Computed values

NdCo2Al8 (Pbam, no. 55) by DFT (r2SCAN) → Drude plasma frequency 2.39 eV, √⟨v_F²⟩ 3.06 ×10⁵ m/s, interconnect figure of merit ρλ 29.6 ×10⁻¹⁶ Ω m², minimum plasma energy ħω_p 1.51 eV, plasma frequency along the direction where it is highest 3.22 eV, best-axis ρλ 19.2 ×10⁻¹⁶ Ω m²
MnNi6Ge (P4/mmm) by DFT (r2SCAN) → N(EF) 0.55 per eV per atom